DFT results

At the r²SCAN level, ZrCaTeO6 (space group P-31c) shows a Bader partial charge averaged over Ca sites of 1.68 e, a Bader partial charge averaged over Zr sites of 2.68 e, a Bader partial charge averaged over Te sites of 3.44 e and a Bader partial charge averaged over O sites of -1.30 e.
According to r²SCAN, SrSO4 (space group I41/a) has a splitting of the top two valence bands of 0.12 eV.
At the HSE level, WO3 (space group Im-3) shows a calculated band gap of 2.1 eV. Measurements on WO3 (P21/c) find a band gap of 2.7 eV (n-type).
At the r²SCAN level, W4V5Ti (space group P4/mmm) shows a volume magnetization μ_0M of 0.18 T and a spin polarisation at the Fermi level of -20 %.